Within SevenNet-0+D3(BJ) (machine-learned potential), Co₃Zn₂O₈ in No. 186 (-1% equibiaxial strain in (0001)) is found to have an energy relative to the unstrained structure of 1.182 meV/atom and a mean in-plane stress σ∥ (positive = tensile) of -1.974 GPa.